Calculated properties

Ti<sub>3</sub>MoCu<sub>2</sub> intermetallic (P4/mmm) was studied in r2SCAN+SOC, where its enthalpy of formation equals -0.09 eV atom⁻¹. Within PET-OMat-S (machine-learned potential), La<sub>2</sub>Y<sub>4</sub>LiAg<sub>5</sub> intermetallic (I4/mmm) is found to have an enthalpy of formation of -0.25 eV atom⁻¹. Within GGA-PBEsol, Na<sub>3</sub>Ba<sub>3</sub>PBi<sub>2</sub> (P-62m) is found to have an enthalpy of formation of -0.78 eV atom⁻¹. Within GGA-PBEsol, LiMoOsAl intermetallic (F-43m) is found to have an enthalpy of formation of -0.27 eV atom⁻¹. Pt2Co5Cu (Cmmm) was studied in GGA-PBEsol, where its enthalpy of formation equals 0.00 eV atom⁻¹. SrPt4Ga2 (P42/mnm) was studied in MACE-MPA-0 (machine-learned potential), where its enthalpy of formation equals -0.74 eV atom⁻¹. Within PET-OMat-S (machine-learned potential), ZrFeSb (zirconium iron antimonide) (P6<sub>3</sub>mc) is found to have an enthalpy of formation of -0.41 eV atom⁻¹. A 2D slab of Hf<sub>2</sub>TaSe<sub>6</sub> (hafnium tantalum selenide) (C2/m) (1 ML) was studied in HSE06+D3(BJ) (remark: doubtful: it includes the strain energy of another functional's geometry), where its enthalpy of formation equals -1.11 eV atom⁻¹. Within r2SCAN+SOC, TiPd<sub>4</sub> intermetallic (I4/m) is found to have an enthalpy of formation of -0.49 eV atom⁻¹. Within GGA-PBEsol, Ca<sub>2</sub>Y<sub>4</sub>AlGaO<sub>2</sub> (I4/mmm) is found to have an enthalpy of formation of -1.45 eV atom⁻¹. AuAgBiSe3 (P21/m) was studied in MS-B86bl (remark: doubtful: it includes the strain energy of another functional's geometry), where its enthalpy of formation equals -0.06 eV atom⁻¹. Be2ZnTe3 (Cc) was studied in PBEsol+D3(BJ) (remark: doubtful: it includes the strain energy of another functional's geometry), where its enthalpy of formation equals -0.29 eV atom⁻¹. Within r²SCAN, YAgCuIn intermetallic (F-43m) is found to have an enthalpy of formation of -0.37 eV atom⁻¹. Ba2CN2I2 (C2/m) was studied in vdW-DF2 (remark: doubtful: it includes the strain energy of another functional's geometry), where its enthalpy of formation equals -1.53 eV atom⁻¹. LaYFe2CSi2 (Cm) was studied in HSE06, where its enthalpy of formation equals -0.28 eV atom⁻¹. ScZr<sub>2</sub>Zn<sub>3</sub> intermetallic (P4/mmm) was studied in r2SCAN+D3(BJ)+SOC (remark: doubtful: it includes the strain energy of another functional's geometry), where its enthalpy of formation equals -0.36 eV atom⁻¹.